{"formula": "MoO₂Cl₂(ads) → MoO₂Cl(ads) + Cl(ads) on Mo(110) at a CH₃ precoverage of 3.6 nm⁻²", "case": "1.12 nm² cell", "xc": "harmonic transition-state theory on optB88-vdW//rev-vdW-DF2", "remark": "the same calculation in rev-vdW-DF2 missed its lab check on clean surfaces' barriers; may be too fast, as any rise to the separated fragments isn't counted", "log10 of the rate constant of the forward reaction in s⁻¹ at 200 °C": 9.3, "log10 of the rate constant of the forward reaction in s⁻¹ at 300 °C": 9.9, "log10 of the rate constant of the forward reaction in s⁻¹ at 400 °C": 10.2, "log10 of the reactive sticking coefficient at 300 °C, neglecting site blocking by the layer": 0.0}